Simulation summary

1. aminated monoclinic HfO2(001) (bridging NH2: 3.8 nm⁻², bridging OH: 3.8 nm⁻²), F atom (bonded to 2 Hf of the surface) of reacted hexafluorobutadiene (split into C4F5 (on O) and F (on Hf)), 0.95 nm⁻² coverage: PBEsol ΔSCF on r²SCAN+rVV10 geometries (remark: not checked against measurements; the surface is metastable, as it has a lower form; other products may be lower) shift in F 1s binding energy relative to F–C in gaseous C4F6 at 1.35 Å bond length -4.30 eV